gallium zinc oxide (amorphous, 1 Ga per 2 Zn), Zn atom (bonded to 4 O; 2.44 Å from the defect) at an O vacancy (charge +2; the missing O was bonded to 1 Ga and 3 Zn; nearest metals Zn at 2.3 Å, Zn at 2.4 Å, Zn at 2.7 Å, Ga at 3.0 Å and Ga at 3.5 Å) by r²SCAN (remark: not checked against measurements; a learned potential made the glass; without the cell's charged background, about 0.2 eV higher per unit of positive charge; with the core hole its sign may differ) → initial-state Zn 1s core-level shift (CLS) from the mean Zn binding energy in the defect-free film 0.05 eV, Zn 1s binding energy shift in the initial-state approximation, relative to the same atom without the defect -0.37 eV
indium zinc oxide (amorphous, 1 In per 3 Zn), Zn atom (bonded to 4 O; 3.31 Å from the defect) at an O vacancy holding one H (charge +1; as H on metal; the missing O was bonded to 1 In and 3 Zn; nearest metals Zn at 1.8 Å, Zn at 2.0 Å, In at 2.4 Å, Zn at 2.5 Å and Zn at 3.0 Å) by r²SCAN (remark: not checked against measurements; a learned potential made the glass; without the cell's charged background, about 0.2 eV higher per unit of positive charge; with the core hole its sign may differ) → initial-state Zn 1s core-level shift (CLS) from the mean Zn binding energy in the defect-free film 0.04 eV, Zn 1s binding energy shift in the initial-state approximation, relative to the same atom without the defect 0.13 eV
indium zinc oxide (amorphous, 5 In per 1 Zn), Zn atom (bonded to 4 O; 3.72 Å from the defect) at an O vacancy holding one H (charge +1; as H on metal; the missing O was bonded to 4 In; nearest metals In at 2.0 Å, In at 2.3 Å, In at 2.5 Å, In at 2.9 Å and Zn at 3.4 Å) by r²SCAN (remark: not checked against measurements; a learned potential made the glass; without the cell's charged background, about 0.2 eV higher per unit of positive charge; with the core hole its sign may differ) → initial-state Zn 1s core-level shift (CLS) from the mean Zn binding energy in the defect-free film 0.08 eV, Zn 1s binding energy shift in the initial-state approximation, relative to the same atom without the defect 0.01 eV
indium zinc oxide (amorphous, 1 In per 2 Zn), Zn atom (neighbours O at 1.93, 1.99, 2.15 and 2.38 Å; H at 1.68 Å; nearest metal Zn at 2.62 Å; 1.68 Å from the defect) at an O vacancy holding two H (charge 0; as two H on metals; the missing O was bonded to 2 In and 2 Zn; nearest metals In at 2.1 Å, Zn at 2.2 Å, Zn at 2.4 Å, In at 2.8 Å and Zn at 3.0 Å) by r²SCAN (remark: not checked against measurements; a learned potential made the glass; includes a lasting rearrangement of the glass; with the core hole its sign may differ) → initial-state Zn 1s core-level shift (CLS) from the mean Zn binding energy in the defect-free film 0.50 eV, Zn 1s binding energy shift in the initial-state approximation, relative to the same atom without the defect 0.47 eV
gallium zinc oxide (amorphous, 1 Ga per 1 Zn), Zn atom (bonded to 4 O; 3.74 Å from the defect) at interstitial H (charge -1; as a hydroxyl; nearest metals Zn at 2.4 Å, Zn at 2.5 Å, Ga at 2.6 Å, Ga at 2.8 Å and Zn at 3.0 Å) by r²SCAN (remark: not checked against measurements; a learned potential made the glass; metals trap two of the electrons; includes a lasting rearrangement of the glass; without the cell's charged background, about 0.2 eV higher per unit of positive charge; with the core hole its sign may differ) → initial-state Zn 1s core-level shift (CLS) from the mean Zn binding energy in the defect-free film -0.39 eV, Zn 1s binding energy shift in the initial-state approximation, relative to the same atom without the defect -0.09 eV
gallium zinc oxide (amorphous, 2 Ga per 1 Zn), Zn atom (bonded to 4 O; 2.46 Å from the defect) at interstitial H (charge +1; as a hydroxyl; nearest metals Ga at 2.4 Å, Zn at 2.5 Å, Ga at 2.5 Å, Ga at 2.6 Å and Zn at 3.3 Å) by r²SCAN (remark: not checked against measurements; a learned potential made the glass; without the cell's charged background, about 0.2 eV higher per unit of positive charge; with the core hole its sign may differ) → initial-state Zn 1s core-level shift (CLS) from the mean Zn binding energy in the defect-free film 0.32 eV, Zn 1s binding energy shift in the initial-state approximation, relative to the same atom without the defect 0.40 eV
gallium zinc oxide (amorphous, 1 Ga per 5 Zn), Zn atom (bonded to 3 O; to 4 O without the defect; 2.29 Å from the defect) at an O vacancy (charge +2; the missing O was bonded to 1 Ga and 2 Zn; nearest metals Zn at 2.2 Å, Zn at 2.3 Å, Ga at 2.7 Å, Ga at 3.1 Å and Zn at 3.3 Å) by r²SCAN (remark: not checked against measurements; a learned potential made the glass; includes a lasting rearrangement of the glass; without the cell's charged background, about 0.2 eV higher per unit of positive charge; with the core hole its sign may differ) → initial-state Zn 1s core-level shift (CLS) from the mean Zn binding energy in the defect-free film 0.80 eV, Zn 1s binding energy shift in the initial-state approximation, relative to the same atom without the defect 1.12 eV
non-crystalline In–Ga–Zn oxide with [In]:[Ga]:[Zn] = 5:1:6, Zn atom (bonded to 3 O and 1 H; to 4 O without the defect; 1.72 Å from the defect) at an O vacancy with one H 3.2 Å away (charge -1; as H on metal; the missing O was bonded to 1 In, 1 Ga and 1 Zn; the metals nearest to the vacant site are In at 1.7 Å, In at 2.0 Å, In at 2.3 Å, Zn at 2.3 Å and Zn at 3.7 Å) by r²SCAN (remark: not checked against measurements; a learned potential made the glass; the structure isn't a minimum in HSE06; metals trap two of the electrons, and in HSE06 such forms are almost never as stable as charge +1; without the cell's charged background, about 0.2 eV higher per unit of positive charge; with the core hole its sign may differ) → initial-state Zn 1s core-level shift (CLS) from the mean Zn binding energy in the defect-free film 0.50 eV, Zn 1s binding energy shift in the initial-state approximation, relative to the same atom without the defect 0.54 eV
indium zinc oxide (amorphous, 1 In per 1 Zn), Zn atom (bonded to 4 O; 3.72 Å from the defect) at an O vacancy holding two H (charge +2; as one H on metal and a hydroxyl; the missing O was bonded to 3 In and 1 Zn; nearest metals Zn at 1.8 Å, In at 2.2 Å, In at 2.3 Å, In at 2.8 Å and In at 3.0 Å) by r²SCAN (remark: not checked against measurements; a learned potential made the glass; without the cell's charged background, about 0.2 eV higher per unit of positive charge; with the core hole its sign may differ) → initial-state Zn 1s core-level shift (CLS) from the mean Zn binding energy in the defect-free film 0.19 eV, Zn 1s binding energy shift in the initial-state approximation, relative to the same atom without the defect 0.33 eV
non-crystalline In–Ga–Zn oxide with [In]:[Ga]:[Zn] = 3:2:1, Zn atom (bonded to 5 O; 3.85 Å from the defect) at interstitial H (charge -1; as H on metal; nearest metals Zn at 1.6 Å, In at 1.9 Å, In at 2.8 Å, Ga at 3.1 Å and In at 3.4 Å) by r²SCAN (remark: not checked against measurements; a learned potential made the glass; usually not the lowest form at this charge; includes a lasting rearrangement of the glass; without the cell's charged background, about 0.2 eV higher per unit of positive charge; with the core hole its sign may differ) → initial-state Zn 1s core-level shift (CLS) from the mean Zn binding energy in the defect-free film -0.61 eV, Zn 1s binding energy shift in the initial-state approximation, relative to the same atom without the defect -0.12 eV
amorphous In-Zn oxide (In:Zn = 1:5), Zn atom (neighbours O at 1.94, 2.00 and 2.01 Å; H at 1.74 Å; nearest metal Zn at 2.74 Å; 1.74 Å from the defect) at an O vacancy holding one H (charge +1; as H on metal; the missing O was bonded to 2 In and 1 Zn; nearest metals Zn at 2.0 Å, In at 2.1 Å, In at 2.5 Å, Zn at 2.8 Å and Zn at 3.2 Å) by r²SCAN (remark: not checked against measurements; a learned potential made the glass; without the cell's charged background, about 0.2 eV higher per unit of positive charge; with the core hole its sign may differ) → initial-state Zn 1s core-level shift (CLS) from the mean Zn binding energy in the defect-free film 0.58 eV, Zn 1s binding energy shift in the initial-state approximation, relative to the same atom without the defect 0.74 eV
gallium zinc oxide (amorphous, 5 Ga per 1 Zn), Zn atom (bonded to 4 O; 3.02 Å from the defect) at interstitial H (charge -1; as H on metal; nearest metals Ga at 1.6 Å, Ga at 2.3 Å, Ga at 2.8 Å, Ga at 2.9 Å and Zn at 3.0 Å) by r²SCAN (remark: not checked against measurements; a learned potential made the glass; usually not the lowest form at this charge; without the cell's charged background, about 0.2 eV higher per unit of positive charge; with the core hole its sign may differ) → initial-state Zn 1s core-level shift (CLS) from the mean Zn binding energy in the defect-free film 0.18 eV, Zn 1s binding energy shift in the initial-state approximation, relative to the same atom without the defect -0.16 eV